Computed values

Q: What does B2GP-PLYP-D3(BJ)//ωB97X-D3(BJ) give for the gas-phase dissociative electron attachment e⁻ + AlOF → AlF + O⁻ (remark: not checked against measurements)?
A: The thermochemical threshold energy at 0 K is 2.82 eV.

Task: estimate the DLPNO-CCSD(T)/CBS//B3LYP-D4 plus ωB97M-V/SMD solvation result for the process SiH3F + H2O → SiH2F(OH) + H2 in the aqueous phase (undissociated molecules at 1 mol/L in pure water, no explicit solvent) (remark: checked against only a few measurements).
Answer: Gibbs energy of reaction at 25 °C -84.7 kJ/mol

Task: estimate the r2SCAN+rVV10 result for HCl adsorbed on α-quartz SiO2(10-10) with 7.6 vicinal silanols per nm² (coverage 0.76 per nm², intact).
Answer: net Bader charge on the adsorbate -0.01 e and vacuum level shift on adsorption 0.14 eV

Task: estimate the rev-vdW-DF2 result for gamma-CuBr (F-43m).
Answer: highest phonon frequency, without LO-TO splitting 167 cm-1, zero-point energy 0.019 eV/atom and vibrational entropy at 298 K per mole of formula units 94.1 J/(mol K)

Q: What does B3LYP-D4/C-PCM give for the third transition state in the aqueous cleavage of the Zn-O bond of Zn(OH)(H2O)2-OSn(OH)3 (a cluster model of an oxide of In, Ga, Zn or Sn, such as IGZO or ITO) by HF2⁻ (3 further explicit waters, etchant at 1 mol/L, a path on which the metal first binds the new group; at this point: Zn-O breaks)?
A: The Zn-O distance (bond to the leaving group) is 3.092 Å and the magnitude of the imaginary frequency is 44 cm-1.

Q: What does r2SCAN+rVV10 give for w-Al0.67Sc0.33N:Y with Y at 2.08% of cation sites (stress-free, one quasi-random Al31Sc16YN48 cell, single domain) (remark: not checked against measurements)?
A: The elastic constant C11 is 305 GPa, the elastic constant C12 is 149 GPa, the elastic constant C13 is 135 GPa, the elastic constant C33 is 204 GPa and the elastic constant C44 is 102 GPa.

Task: estimate the HSE06 on r2SCAN geometries result for an O atom (bonded to 2 In and 2 Zn; 3.51 Å from the defect) at an O vacancy (charge 0; the missing O was bonded to 1 In, 1 Ga and 1 Zn; nearest metals Ga at 1.6 Å, Zn at 1.8 Å, In at 2.0 Å, Zn at 3.4 Å and Ga at 3.5 Å) in amorphous mixed oxide of indium, gallium and zinc in the atomic proportions 1:2:1 (remark: such values missed their lab check; a learned potential made the glass).
Answer: quadrupole coupling C_Q of ¹⁷O -1.67 MHz

Q: What does PBE0-D3(BJ) give for gaseous P(OH)?
A: The P-O distance (centre to ligand) is 1.636 Å, the intrinsic atomic orbital charge on the central P is 0.34 e and the Bader charge on the central P is 0.73 e.

Task: estimate the transition-state theory on rev-vdW-DF2//r2SCAN+rVV10 result for (cyclopentadienyl)tris(dimethylamido)hafnium adsorbed on a full inhibitor layer of C6H6 (bound by C6H6 → C6H5* + ½ H2; 2.7 per nm²) on bare (110) face of tungsten (1.48 nm² cell, gas at 10 Pa) (remark: not checked against measurements; with estimated vibrations).
Answer: log10 of the equilibrium fractional coverage by the intact molecule, ignoring reactions (250 °C) -8.5

Q: What does optB88-vdW//rev-vdW-DF2 give for the decomposition of chemisorbed or physisorbed CH3NH2 to surface-bound CH3NH and H on Al/Co-terminated CoAl(110) (remark: the same calculation in rev-vdW-DF2 missed its lab check)?
A: The activation barrier from the adsorbed reactant is 0.94 eV and the energy of the transition state relative to the gas-phase reactant is -0.16 eV.

Task: estimate the HISS result for nitrogen incorporated in place of oxygen in an amorphous oxide of In, Ga and Zn in the atomic ratio 2:3:1 (at an O site originally bonded to Ga at 1.88 Å, Ga at 2.02 Å, Zn at 2.12 Å, In at 2.22 Å) (remark: a learned potential made the glass; not checked against measurements, and a related check on crystals missed; one site in one model).
Answer: transition level below conduction band (+1/-1) 1.76 eV and transition level above valence band (+1/-1) 1.89 eV

Task: estimate the DFT-PBEsol result for a fluorine substitutional on nitrogen (F_N) in wurtzite GaN (neutral, F relaxed off the site, like an interstitial beside a vacancy).
Answer: on-site force constant of F (softest direction) 3.0 eV/Å², on-site force constant of F (intermediate direction) 6.3 eV/Å² and on-site force constant of F (stiffest direction) 12.0 eV/Å²

Q: What does PBE0-D3(BJ) on r2SCAN+rVV10 geometries give for the reaction Ta-O + H2 → Ta-H + H-O of one molecule with one Ta-O bond in Ta2O5 in the amorphous state (at one 2.02 Å bond picked as typical, with the attacked Ta bonded to 6 O, and the leaving O to 2 Ta at an angle of 167° to the bond) (remark: barely checked against measurements; a learned potential made the glass; probably about 0.2 eV too low, to judge by coupled cluster on molecules; the search is unsure in glasses with a metal; reducing the cations instead may be far more favourable; the attacked bond doesn't fully break; a higher saddle may lie on the way)?
A: The transition-state energy (relative to the free gas and the empty glass) is 2.26 eV and the activation barrier (from the molecule's lowest state beside the bond) is 2.33 eV.

Q: What does r2SCAN-D4//ωB97X-D3(BJ) give for gaseous IrMeCl3 (name: trichloro(methyl)iridium) (remark: not checked against measurements; a ground state's spin is unsure)?
A: The adiabatic electron affinity is 3.04 eV and the anion vertical detachment energy is 3.22 eV.

Task: estimate the r2SCAN+rVV10 result for perovskite SrTiO3 with 1 Ga substituting for Ti and 1 H interstitial per 4 formula units (lowest arrangement found, stress-free, space group Pm, pseudocubic axes a ≤ b ≤ c) (remark: not checked against measurements).
Answer: lattice constant a 3.869 Å, lattice constant b 3.928 Å, lattice constant c 3.942 Å, volume per formula unit 59.91 Å³, mean bond angle at the anions that join octahedra 170.6 degrees and largest deviation of a cell angle from 90° 0.1 degrees

Q: What does harmonic transition-state theory on optB88-vdW//rev-vdW-DF2 give for the H-transfer step from adsorbed CH2C to the Co(0001) surface, CH2C* → CHC* + H* (remark: the same calculation in rev-vdW-DF2 missed its lab check on barriers)?
A: The log10 of the forward rate constant in s⁻¹ (200 °C) is 5.9, the log10 of the forward rate constant in s⁻¹ (300 °C) is 7.1, the log10 of the forward rate constant in s⁻¹ (400 °C) is 8.0 and the log10 of the backward rate constant in s⁻¹ (300 °C, per site at unit coverages) is 5.5.